Simulation summary

Compound, Functional, Result
atomic oxygen on the Al monolayer supported on W(110) at a strain of -3.2%, PET-MAD (a learned potential), O chemisorption energy at 1/4 ML -5.27 eV; differential O adsorption energy from 1/4 to 1/2 ML -5.00 eV; differential O chemisorption energy (1/2 → 1 ML) -6.01 eV; out-of-plane O vibration frequency at 1/4 monolayer 395 cm-1
oxygen adlayer on a Co(0001) slab strained by +2%, the mean of r2SCAN and BEEF-vdW, O chemisorption energy at 1/4 ML -2.68 eV; differential O adsorption energy from 1/4 to 1/2 ML -1.86 eV; differential O chemisorption energy (1/2 → 1 ML) -1.03 eV; out-of-plane O vibration frequency at 1/4 monolayer 478 cm-1; energy change ΔE for reversing the order of the top two layers beneath an oxygen adlayer 0.00 eV/atom
O on the Pt(111)-supported Rh monolayer with an interlayer of Os (slab strained by +2%), "r2SCAN (VASP, four layers)", O chemisorption energy at 1/4 ML -2.10 eV; differential O adsorption energy from 1/4 to 1/2 ML -1.70 eV
oxygen adlayer on a Re(0001) slab strained by +6.5%, "HSE06 (VASP, free layers: 2, layers: 4)", O chemisorption energy at 1/4 ML -4.11 eV; adsorbate-induced work function change at 1/4 ML 0.13 eV
O/Ti/V/Ti(0001), "r2SCAN (VASP, free layers: 2, k points: 12, layers: 4)", O chemisorption energy at 1/4 ML -6.49 eV
oxygen on a monolayer of Mo on Pt(111) at +3% strain, "r2SCAN (VASP, free layers: 2, layers: 4)", O chemisorption energy at 1/4 ML -4.69 eV; out-of-plane O vibration frequency at 1/4 monolayer 505 cm-1
O on the Os(0001)-supported Rh monolayer with an interlayer of Ru (slab strained by +3%), "r2SCAN (our DFT code, free layers: 2, k points: 12, layers: 4)", O chemisorption energy at 1/4 ML -2.24 eV; adsorbate-induced work function change at 1/4 ML 0.31 eV
O on the Cu(111)-supported Co monolayer with an interlayer of Rh (slab strained by +2%), the mean of r2SCAN and BEEF-vdW, O chemisorption energy at 1/4 ML -2.83 eV; energy change ΔE for reversing the order of the top two layers beneath an oxygen adlayer 0.46 eV/atom
oxygen on a monolayer of Ir on Pt on Pd(111), the mean of r2SCAN and BEEF-vdW, O chemisorption energy at 1/4 ML -2.16 eV; out-of-plane O vibration frequency at 1/4 monolayer 456 cm-1; energy change ΔE for reversing the order of the top two layers beneath an oxygen adlayer 0.25 eV/atom
atomic oxygen on the Tc monolayer supported on Pd(111) at a strain of -3%, "r2SCAN (our DFT code, four layers)", O chemisorption energy at 1/4 ML -3.71 eV; out-of-plane O vibration frequency at 1/4 monolayer 512 cm-1
atomic oxygen on the Cu–Cu–Ni(111) surface strained by +3%, the mean of r2SCAN and BEEF-vdW, O chemisorption energy at 1/4 ML -1.60 eV; differential O adsorption energy from 1/4 to 1/2 ML -0.22 eV; differential O chemisorption energy (1/2 → 1 ML) 1.19 eV; energy change ΔE for reversing the order of the top two layers beneath an oxygen adlayer 0.00 eV/atom
atomic oxygen on the Mo monolayer supported on Pd(111) at a strain of +3%, the mean of r2SCAN and BEEF-vdW, O chemisorption energy at 1/4 ML -4.34 eV; out-of-plane O vibration frequency at 1/4 monolayer 471 cm-1; energy change ΔE for reversing the order of the top two layers beneath an oxygen adlayer 0.87 eV/atom
oxygen on Rh(111) at +1% strain, "r2SCAN (VASP, four layers)", O chemisorption energy at 1/4 ML -2.13 eV; differential O adsorption energy from 1/4 to 1/2 ML -1.76 eV
atomic oxygen on the Pd monolayer supported on Rh(111) at a strain of +1%, the mean of r2SCAN and BEEF-vdW, O chemisorption energy at 1/4 ML -1.02 eV; energy change ΔE for reversing the order of the top two layers beneath an oxygen adlayer -0.14 eV/atom
O-covered Ni–Co–Ni(111) surface under a strain of +2%, "HSE06 (our DFT code, k points: 6)", O chemisorption energy at 1/4 ML -2.09 eV; adsorbate-induced work function change at 1/4 ML 1.1 eV
oxygen on Cu(111) at +5% strain, the mean of r2SCAN and BEEF-vdW, O chemisorption energy at 1/4 ML -1.78 eV; differential O adsorption energy from 1/4 to 1/2 ML -0.66 eV; differential O chemisorption energy (1/2 → 1 ML) 0.76 eV; adsorbate-induced work function change at 1/4 ML 1 eV; energy change ΔE for reversing the order of the top two layers beneath an oxygen adlayer 0.00 eV/atom